Simulation summary

## CaPb2O3 (space group Pnma)
DFT (r2SCAN) results
r2SCAN-BTE phonon thermal conductivity at room temperature, maximised over all directions: 7.18 W/m-K

## Na2W2O7 (disodium ditungstate) (space group P-1)
a fit to the RPA's screening (on r2SCAN's bands) results
screening wave vector: 1.34 Å⁻¹

## Sc3AsTe3 (space group P2_1/m)
Boltzmann equation in the hybrid HSE06 results
coherence fraction κ_C/κ_L at room temperature (HSE06, BTE): 3.57 %
average phonon linewidth as a percentage of frequency at room temperature from a BTE calculation at the HSE06 level: 1.32 %

## In5As3S3 (space group Cm)
DFT (r2SCAN) results
ΔH_f: -0.53 eV atom⁻¹